1. rhombohedral Cd2 Se3 Te2 Zn3 [No. 160], on the lattice of Hg2Zn3Se3Te2: DFT-HSE06 calculated minimum direct energy gap 0.823 eV
2. tetragonal Cd4 Fe3 Ru1 [No. 123]: DFT-HSE06 (remark: doubtful: the cell isn't fully relaxed) E_form 0.30 eV atom⁻¹
3. RuNiSi [P4/nmm], on the lattice of PtNiSi: optB88-vdW calculated bandgap energy 0.00 eV
4. tetragonal Ag1 Ga1 Ge1 Se4 [No. 82]: MACE-MPA-0 (machine-learned potential) Hill shear modulus 15.44 GPa, Young's modulus (Voigt–Reuss–Hill average) 39.59 GPa, C11 42.36 GPa, C12 20.32 GPa, C13 26.21 GPa, C33 43.37 GPa
5. monoclinic ordered Sn₁.₅Si₁.₅N₄ [No. 5], +0.5% uniaxial strain along [001]: DFT-PBEsol average volume per atom 12.1 A^3/atom
6. gamma-Ti₃O₅ [No. 15]: MS-PBEl (remark: doubtful: the average over energy may be far from the value at the Fermi level itself, and can even change the other way) electronic density of states near the Fermi level (within about 0.4 eV) 0.629 states/eV per atom
7. orthorhombic Pd3 Ti2 V4 [No. 42], +1.5% shear strain between [010] and [001]: vdW-DF2 calculated bandgap energy 0.00 eV
8. rocksalt PuSb: DFT-r2SCAN E_form -1.04 eV atom⁻¹ [measured: formation enthalpy = -150 kJ/mol (298 K)]
9. rhombohedral B2 Ge1 Hg1 O6 [No. 148], -2.25% biaxial strain in the (11-20) plane, other dimensions held: DFT-r2SCAN effective mass of electrons 0.50 m0
10. triclinic C₆H₁₀BrNPbS₂ [No. 2]: HSE06+D3 calculated minimum direct energy gap 4.117 eV
11. triclinic Cs1 Se3 [No. 2], +2.4% uniaxial strain along [001]: DFT-r2SCAN unit-cell parameter a 4.785 Å, lattice parameter b 9.921 Å, lattice parameter c 12.41 Å, volumetric mass density 4.201 g/cm³, mean NN distance 2.688 Å, shortest Se–X distance (X in the first shell) 2.326 Å
12. tetragonal P2 Ta1 Ti3 [No. 107]: PET-OMat-S (machine-learned potential) B_0 170 GPa
13. rhombohedral ordered In₀.₅Al₀.₅Sb [No. 160], +2% biaxial strain in the (0001) plane, other dimensions held: DFT-r2SCAN effective mass of electrons 0.04 m0
14. TiPt2Al [P4/mmm], -3% biaxial strain in the (001) plane: PET-MAD-S 1.6 (machine-learned potential) minimum optical phonon frequency ω_min at the Γ point (imaginary modes negative) 74.99 cm⁻¹
15. orthorhombic Ag1 Pt2 [No. 65]: RPA@r2SCAN configurational energy (I4/mmm ordering taken as zero) 9.091 meV/atom
16. orthorhombic Al1 In4 P4 Sb1 [No. 44], +3% biaxial strain in the (001) plane, other dimensions held: DFT-PBEsol (remark: doubtful) extinction coefficient k at 589 nm 1.055